{"compound": "amorphous SiO₂ surface with an OH density of 4.1 nm⁻²", "system": "reaction O-H* + RuO4 → O-RuO3(OH)* at a full inhibitor layer of butyltrihydroxysilane (bound by Si(nBu)(OH)3 + H* → SiC4H11O2* + H2O; 2.8 per nm²), less one molecule per cell,, 1.45 nm² cell", "method": "r²SCAN+rVV10", "remark": "one patch of a glass that a learned potential made; the slab has a lower form", "reacting H-O distance at the transition state (shorter of two) [Å]": 1.13, "reacting H-O distance at the transition state (longer of two) [Å]": 1.30, "reacting Ru-O distance at the transition state [Å]": 2.32}